Relaxed structures from a DFT study of the reaction Si2H6* → SiH3SiH2* + H* on Si-terminated PtSi(011) (axes b < a < c) precovered with 6.3 Cl per nm²

They can include metastable forms and reference structures, such as a clean host or a free molecule. Learned potentials proposed many of the starting structures, and made any amorphous part.

A slab (Cl10Pt48Si48), relaxed in rev-vdW-DF2 with the first 48 atoms held:
106
Lattice="13.2958 0 0 -5.9615 11.8844 0 0 0 27.5" pbc="T T F"
Si 6.135 1.099 6
Si 12.101 1.52 6
Si 1.321 4.07 6
Si 7.286 4.491 6
Si -3.494 7.041 6
Si 2.472 7.462 6
Si 4.988 10.012 6
Si -2.342 10.433 6
Pt 3.877 0.831 6.859
Pt 8.06 2.352 6.859
Pt -0.938 3.802 6.859
Pt 3.245 5.323 6.859
Pt 7.544 6.773 6.859
Pt -1.569 8.294 6.859
Pt 2.729 9.744 6.859
Pt 6.912 11.265 6.859
Pt 10.164 0.376 7.21
Pt 1.167 1.826 7.21
Pt 5.35 3.347 7.21
Pt 9.648 4.797 7.21
Pt 0.535 6.318 7.21
Pt 4.834 7.768 7.21
Pt -4.279 9.289 7.21
Pt 0.019 10.739 7.21
Si 7.906 0.108 8.069
Si 10.422 2.658 8.069
Si 3.091 3.079 8.069
Si 5.607 5.629 8.069
Si -1.723 6.051 8.069
Si 0.793 8.601 8.069
Si 6.758 9.022 8.069
Si -4.021 11.572 8.069
Si 4.608 0.151 9.099
Si 7.124 2.701 9.099
Si -0.206 3.122 9.099
Si 2.31 5.672 9.099
Si 8.275 6.093 9.099
Si -2.505 8.643 9.099
Si 3.461 9.065 9.099
Si 5.977 11.615 9.099
Pt 0.567 0.984 9.958
Pt 4.866 2.433 9.958
Pt 9.049 3.955 9.958
Pt 0.051 5.405 9.958
Pt 4.234 6.926 9.958
Pt 8.533 8.376 9.958
Pt -0.58 9.897 9.958
Pt 3.719 11.347 9.958
Pt 6.95 0.47 10.262
Pt 11.162 1.955 10.3
Pt 2.129 3.44 10.299
Pt 6.365 4.925 10.264
Pt -2.69 6.41 10.27
Pt 1.557 7.916 10.284
Pt 5.808 9.385 10.279
Pt -3.277 10.884 10.265
Si 2.846 1.293 11.104
Si 8.925 1.636 11.102
Si -1.962 4.271 11.083
Si 4.122 4.627 11.09
Si 6.528 7.234 11.081
Si -0.69 7.591 11.077
Si 1.74 10.214 11.133
Si 7.775 10.587 11.122
Si -0.462 1.221 12.229
Si -1.647 10.091 12.235
Si 4.409 10.531 12.236
Si 5.533 1.633 12.262
Si 8.022 4.189 12.299
Si 0.724 4.612 12.282
Si 3.221 7.186 12.296
Si 9.198 7.506 12.277
Pt -3.98 9.788 12.896
Pt 0.319 11.234 12.892
Pt 5.673 3.948 13.041
Pt 10.503 0.91 13.123
Pt 1.506 2.387 13.121
Pt 10.035 5.338 13.06
Pt 0.897 6.926 13.074
Pt 5.222 8.353 13.059
Pt 3.594 0.469 13.164
Pt 7.853 1.931 13.161
Pt -1.224 3.399 13.163
Pt 3.011 4.893 13.178
Pt 7.23 6.361 13.173
Pt -1.788 7.812 13.164
Pt 2.474 9.389 13.278
Pt 6.726 10.883 13.274
Si 3.78 2.741 14.107
Si 9.81 3.103 14.116
Si -0.996 5.69 14.114
Si 4.966 6.117 14.114
Si 7.474 8.692 14.104
Si 0.177 9.092 14.094
Si 0.88 0.505 14.499
Si 3.166 11.37 14.517
Cl 7.544 0.579 15.53
Cl -3.411 11.456 15.534
Cl 4.205 2.568 16.124
Cl 9.517 3.365 16.142
Cl -0.607 5.413 16.12
Cl 4.571 6.341 16.125
Cl 7.891 8.38 16.104
Cl -0.32 9.334 16.089
Cl -0.169 1.208 16.155
Cl 4.208 10.686 16.181
